Ga3Al5As4P4 (#160)
functional: PET-OMAD-S (machine-learned potential)
stiffness matrix element C44: 34.87 GPa
Poisson's ratio from the Hill-averaged bulk and shear moduli: 0.272
calculated Vickers hardness (empirical relation): 6.004 GPa
vL (polycrystal): 5.855 km s⁻¹
S-wave velocity of the polycrystalline material: 3.279 km s⁻¹
Debye temperature from elastic wave velocities: 390.5 K

strontium chromium oxide (SrCrO4) (#141)
functional: PET-MAD-S 1.6 (machine-learned potential)
stiffness matrix element C44: 25.27 GPa
Poisson's ratio from the Hill-averaged bulk and shear moduli: 0.333
vL (polycrystal): 5.237 km s⁻¹
S-wave velocity of the polycrystalline material: 2.623 km s⁻¹
Debye temperature from elastic wave velocities: 352.1 K

Li2CaSiS4 (I-42m)
functional: PET-MAD-S 1.6 (machine-learned potential)
stiffness matrix element C44: 27.88 GPa
Poisson's ratio from the Hill-averaged bulk and shear moduli: 0.278
vL (polycrystal): 5.916 km s⁻¹
S-wave velocity of the polycrystalline material: 3.280 km s⁻¹
Debye temperature from elastic wave velocities: 405.5 K

tantalum molybdenum zinc carbide (Ta3MoZn2C2) (#156)
functional: MACE-MPA-0 (machine-learned potential)
stiffness matrix element C44: 104.1 GPa
Poisson's ratio from the Hill-averaged bulk and shear moduli: 0.284
vL (polycrystal): 5.147 km s⁻¹
S-wave velocity of the polycrystalline material: 2.826 km s⁻¹
Debye temperature from elastic wave velocities: 387.2 K

Al3PAs2 (I-4m2)
functional: PET-OMat-S (machine-learned potential)
stiffness matrix element C44: 53.36 GPa
Poisson's ratio from the Hill-averaged bulk and shear moduli: 0.258
calculated Vickers hardness (empirical relation): 6.283 GPa
vL (polycrystal): 6.307 km s⁻¹
S-wave velocity of the polycrystalline material: 3.603 km s⁻¹
Debye temperature from elastic wave velocities: 421.6 K

CoIr7 intermetallic (#225)
functional: PBEsol
stiffness matrix element C44: 252.9 GPa
largest single-site spin moment (m_max): 1.525 Bohr magnetons
Poisson's ratio from the Hill-averaged bulk and shear moduli: 0.225
vL (polycrystal): 5.336 km s⁻¹
S-wave velocity of the polycrystalline material: 3.178 km s⁻¹
Debye temperature from elastic wave velocities: 437.8 K

Lu2O2Te (#164)
functional: MACE-MPA-0 (machine-learned potential)
stiffness matrix element C44: 56.67 GPa
Poisson's ratio from the Hill-averaged bulk and shear moduli: 0.255
vL (polycrystal): 4.173 km s⁻¹
S-wave velocity of the polycrystalline material: 2.393 km s⁻¹
Debye temperature from elastic wave velocities: 303.7 K

magnesium hafnium oxide (MgHfO3) (#148)
functional: PBEsol
stiffness matrix element C44: 71.14 GPa
highest zone-center phonon frequency of the computed cell: 659.9 cm⁻¹
Poisson's ratio from the Hill-averaged bulk and shear moduli: 0.286
vL (polycrystal): 5.952 km s⁻¹
S-wave velocity of the polycrystalline material: 3.257 km s⁻¹
Debye temperature from elastic wave velocities: 480.1 K

Ti8CuRuRh2 (I4/mmm)
functional: PET-MAD-S 1.6 (machine-learned potential)
stiffness matrix element C44: 88.81 GPa
Poisson's ratio from the Hill-averaged bulk and shear moduli: 0.294
vL (polycrystal): 5.717 km s⁻¹
S-wave velocity of the polycrystalline material: 3.086 km s⁻¹
Debye temperature from elastic wave velocities: 413.6 K

PtCo3Si4 (R3)
functional: PET-OMAD-S (machine-learned potential)
stiffness matrix element C44: 78.49 GPa
Poisson's ratio from the Hill-averaged bulk and shear moduli: 0.335
vL (polycrystal): 6.158 km s⁻¹
S-wave velocity of the polycrystalline material: 3.066 km s⁻¹
Debye temperature from elastic wave velocities: 454.6 K

lanthanum cadmium tin germanide (LaCd2SnGe) (#107)
functional: PET-OMat-S (machine-learned potential)
stiffness matrix element C44: 7.23 GPa
Poisson's ratio from the Hill-averaged bulk and shear moduli: 0.383
vL (polycrystal): 3.245 km s⁻¹
S-wave velocity of the polycrystalline material: 1.412 km s⁻¹
Debye temperature from elastic wave velocities: 161.3 K

Cd2AsI (I-42d)
functional: PET-OMAD-S (machine-learned potential)
stiffness matrix element C44: 14.65 GPa
Poisson's ratio from the Hill-averaged bulk and shear moduli: 0.353
vL (polycrystal): 2.941 km s⁻¹
S-wave velocity of the polycrystalline material: 1.402 km s⁻¹
Debye temperature from elastic wave velocities: 146.3 K

WC-type ZrSe (#187)
functional: PET-OMAD-S (machine-learned potential)
stiffness matrix element C44: 117.3 GPa
Poisson's ratio from the Hill-averaged bulk and shear moduli: 0.234
vL (polycrystal): 5.556 km s⁻¹
S-wave velocity of the polycrystalline material: 3.275 km s⁻¹
Debye temperature from elastic wave velocities: 401.8 K

TaNbIr4Al6 intermetallic (#139)
functional: PET-OMat-S (machine-learned potential)
stiffness matrix element C44: 120.2 GPa
Poisson's ratio from the Hill-averaged bulk and shear moduli: 0.275
vL (polycrystal): 5.375 km s⁻¹
S-wave velocity of the polycrystalline material: 2.995 km s⁻¹
Debye temperature from elastic wave velocities: 404.8 K

Ta4Mo3 intermetallic (#191)
functional: SevenNet-l3i5 (machine-learned potential)
stiffness matrix element C44: 36.88 GPa
Poisson's ratio from the Hill-averaged bulk and shear moduli: 0.411
vL (polycrystal): 4.603 km s⁻¹
S-wave velocity of the polycrystalline material: 1.786 km s⁻¹
Debye temperature from elastic wave velocities: 231.6 K

BaMg2InGa intermetallic (#107)
functional: PET-MAD-S 1.6 (machine-learned potential)
stiffness matrix element C44: 30.63 GPa
Poisson's ratio from the Hill-averaged bulk and shear moduli: 0.248
vL (polycrystal): 3.802 km s⁻¹
S-wave velocity of the polycrystalline material: 2.200 km s⁻¹
Debye temperature from elastic wave velocities: 239.9 K

Pt2NiCuAl2 (R3m)
functional: PET-OMat-S (machine-learned potential)
stiffness matrix element C44: 13.98 GPa
Poisson's ratio from the Hill-averaged bulk and shear moduli: 0.462
vL (polycrystal): 3.932 km s⁻¹
S-wave velocity of the polycrystalline material: 1.042 km s⁻¹
Debye temperature from elastic wave velocities: 139.1 K

ZrNiCuZn intermetallic (#216)
functional: PBEsol
stiffness matrix element C44: 39.12 GPa
direction-averaged Drude plasma frequency: 4.334 eV
directionally averaged resistivity–mean free path product: 9.936 10⁻¹⁶ Ω m²
Poisson's ratio from the Hill-averaged bulk and shear moduli: 0.396
vL (polycrystal): 4.864 km s⁻¹
S-wave velocity of the polycrystalline material: 2.019 km s⁻¹

MgRuPd2 intermetallic (#123)
functional: HSE06
stiffness matrix element C44: 88.06 GPa

sodium lithium tin fluoride (NaLiSn2F6) (#146)
functional: HSE06
stiffness matrix element C44: 4.17 GPa

Hf3Rh2Pt intermetallic (#123)
functional: PET-MAD-S 1.6 (machine-learned potential)
stiffness matrix element C44: 33.57 GPa
Poisson's ratio from the Hill-averaged bulk and shear moduli: 0.457

CdGaSbTe (R3m)
functional: PET-MAD-S 1.6 (machine-learned potential)
stiffness matrix element C44: 18.33 GPa
Poisson's ratio from the Hill-averaged bulk and shear moduli: 0.285
vL (polycrystal): 3.510 km s⁻¹
S-wave velocity of the polycrystalline material: 1.925 km s⁻¹
Debye temperature from elastic wave velocities: 201.2 K

Rb2TeO4 (I4/mmm)
functional: PET-OMat-S (machine-learned potential)
stiffness matrix element C44: 12.98 GPa
Poisson's ratio from the Hill-averaged bulk and shear moduli: 0.238
vL (polycrystal): 4.153 km s⁻¹
S-wave velocity of the polycrystalline material: 2.434 km s⁻¹
Debye temperature from elastic wave velocities: 312.5 K

KBeP (P63/mmc)
functional: PET-OMAD-S (machine-learned potential)
stiffness matrix element C44: 22.65 GPa
Poisson's ratio from the Hill-averaged bulk and shear moduli: 0.188
vL (polycrystal): 6.694 km s⁻¹
S-wave velocity of the polycrystalline material: 4.149 km s⁻¹
Debye temperature from elastic wave velocities: 499.4 K